First-principles data

Crystal, System, Functional, Remark, ΔG° at 25 °C [kJ/mol]
"aqueous conversion of [MoO2(C6H4O2)(C6H5O2)(H2O)]⁻ (distorted octahedral, singlet, ligand bound by 3 phenolic O, protonated at phenolic O) to [MoO2(C6H4O2)(C6H5O2)]⁻ (trigonal bipyramidal, singlet, ligand bound by 3 phenolic O, protonated at phenolic O)", "balanced by liquid water; ligand, in any protonation state: catecholate", ωB97M-V/SMD//B3LYP-D4 with no outer waters, not checked against measurements, -3.1